Computed values

Crystal; Symmetry; Case; Method; Remark; Formation energy [eV per atom]; experiment
In2Co3Ni3C2; P-4m2; -; PET-OMat-S (machine-learned potential); -; 0.0; -
MgS4Sn3; R-3m, #166; -; PBE; -; -0.6; -
CoHgO4Pb2; P4/mmm, #123; -; PBE; doubtful: it includes the strain energy of another functional's geometry; -0.8; -
HfO6Sr2Zr; P4/m, #83; -; SevenNet-l3i5 (machine-learned potential); -; -3.3; -
antiperovskite CCo3Zn; -; -; PBEsol; doubtful: it includes the strain energy of another functional's geometry; 0.0; -
HfN3Ti2; I4/mmm, #139; -; PBEsol; -; -1.9; -
HfN3TiZr; P3m1, #156; -; PET-OMat-S (machine-learned potential); -; -1.8; -
perovskite-type CdO3V; -; -; revTPSS; doubtful: it includes the strain energy of another functional's geometry; -1.8; -
Cu7InO4; C2/m, #12; -; r2SCAN; -; -0.5; -
Mo8N5; P-4m2, #115; -; r2SCAN+rVV10; doubtful: it includes the strain energy of another functional's geometry; -0.4; -
Co2TaV; P4/mmm, #123; -; PET-OMat-S (machine-learned potential); -; -0.1; -
C2SiTa; P3m1, #156; -; TPSS; doubtful: it includes the strain energy of another functional's geometry; 0.0; -
Ru2RhNiAl4; R-3m; -; PBEsol; doubtful: it includes the strain energy of another functional's geometry; -0.8; -
2H-S2W; P63/mmc, #194; -; WC; doubtful: it includes the strain energy of another functional's geometry; -0.9; formation enthalpy = -0.8962 eV/atom (hexagonal, 298 K)
C2NbTi; P63mc, #186; -; r2SCAN; doubtful: it includes the strain energy of another functional's geometry; -0.4; -
AgZn; P4/mmm; started as P4/mmm; revPBE+D3(BJ); -; -0.1; AgZn (phase not stated): formation enthalpy = -14.2 kJ/mol (298 K)
GaN2Sc; P-3m1, #164; -; PET-OMAD-S (machine-learned potential); -; -1.1; -
TaTe2; P63/mmc, #194; -; PBE+D3(BJ); -; -0.3; -
Cd2MgO4Zn; P3m1, #156; -; r2SCAN; doubtful: it includes the strain energy of another functional's geometry; -1.7; -
InS; P-6m2, #187; -; PET-OMAD-S (machine-learned potential); doubtful: it includes the strain energy of another functional's geometry; -0.5; InS (Pnnm): formation enthalpy = -138.1 kJ/mol (298.15 K)
Ge5S4Se; Immm, #71; -; PBE; -; -0.2; -
CsInTe3; P21/c, #14; -; r2SCAN+D3(BJ); doubtful: it includes the strain energy of another functional's geometry; -0.7; -
GeSi; I-4m2, #119; -; PBE; -; 0.3; -
Be3Cd2S7Zn2; R3m, #160; -; MACE-MPA-0+D3(BJ) (machine-learned potential); -; -0.8; -
Eu4SrBr10; R-3m; -; PBE+U; -; -2.5; -
AgAu4; R-3m, #166; -; PBE; -; 0.0; -
As2HgNa4; R-3m, #166; -; WC; -; -0.4; -
B2MgO6Ti; R-3, #148; -; r2SCAN; doubtful: it includes the strain energy of another functional's geometry; -2.9; -
Al3As4Ga5P4; R3m, #160; -; MACE-MPA-0 (machine-learned potential); -; -0.4; -
Ag2GeLi; Fm-3m, #225; -; PW91; -; -0.2; -
CHf2N2Zr; I4mm, #107; -; PBE; doubtful: it includes the strain energy of another functional's geometry; -1.6; -
Al3B3N4P2; Cm, #8; -; vdW-DF-C09; -; -0.6; -